{"compound": "K2TlFeO4", "space_group": "I-4", "system": "Ni at the Fe position, 1 in every 4 substituted", "method": "HSE06", "remark": "not the ground state", "computed maximum gap around the Fermi energy [eV]": 2.075, "computed energy gap between occupied and unoccupied states [eV]": 2.075, "net spin magnetization integrated over the cell [μ_B]": 18, "maximum spin magnetic moment on a single atom [μ_B]": 4.077}
{"compound": "BaCu2Sb2", "space_group": "P4/nmm", "system": "(100)-oriented surface, thickness t = 9.3 Å", "method": "r2SCAN+SOC", "density of states within about 0.2 eV of the Fermi energy [states/eV per atom]": 0.426}
{"compound": "ferroelectric orthorhombic zirconia", "system": "Fe at the Zr position, 1 in every 8 substituted", "method": "HSE06", "computed maximum gap around the Fermi energy [eV]": 1.977, "computed energy gap between occupied and unoccupied states [eV]": 1.977, "net spin magnetization integrated over the cell [μ_B]": 4, "maximum spin magnetic moment on a single atom [μ_B]": 3.394, "measured": "undoped ZrO2 (phase not stated): band gap 5.8 eV"}
{"compound": "neptunium tetrachloride", "space_group": "I4_1/amd", "system": "(110)-oriented surface, thickness t = 14.5 Å", "method": "PBEsol", "maximum spin magnetic moment on a single atom [μ_B]": 3.126}
{"compound": "Ti3MoC2N2", "space_group": "C2", "method": "MS-PBEl", "density of states within about 0.4 eV of the Fermi energy [states/eV per atom]": 0.353}
{"compound": "NiAg2Cu4", "space_group": "R3m", "system": "(11-20)-oriented surface, thickness t = 4.0 Å", "method": "HSE06", "maximum spin magnetic moment on a single atom [μ_B]": 0.941}
{"compound": "ScPb2BiO6", "space_group": "P21/c", "system": "Sn substituting for Bi, 1 in 4", "method": "r²SCAN", "computed maximum gap around the Fermi energy [eV]": 1.515, "computed energy gap between occupied and unoccupied states [eV]": 0.000}
{"compound": "Mg2CdZn4O7", "space_group": "Cm", "system": "neutral Mg-site vacancy (site 1 of 2), 28 atoms per supercell", "method": "r²SCAN", "remark": "doubtful", "net spin magnetization integrated over the cell [μ_B]": 0.000}
{"compound": "AgBSe2", "space_group": "P-1", "system": "freestanding sheet, 1 monolayer", "method": "LDA", "orientationally averaged effective hole mass (harmonic average) [m_e]": 1.889}
{"compound": "La2Sc", "system": "film, in (110) orientation,, ~10 Å thick", "method": "HSE06", "computed Eg [eV]": 0.00}
{"compound": "Ag2Cu3F8", "space_group": "C2/m", "system": "(110)-oriented surface, thickness t = 15.3 Å", "method": "PBEsol", "workfunction [eV]": 6.37}
{"compound": "K5PdO2Br", "space_group": "P4/mmm", "system": "Cs at the K position (10-fold site), 1 in every 20 substituted", "method": "SevenNet-l3i5 (machine-learned potential)", "substitution energy E_sub [eV]": 0.10}